Calculated properties

At the r2SCAN meta-GGA level, ordered NiP0.5As0.5 (space group No. 38) (remark: doubtful: it includes the strain energy of another functional's geometry) shows an energy relative to the Amm2 ordering with 39% unlike pairs of 8.526 meV per atom.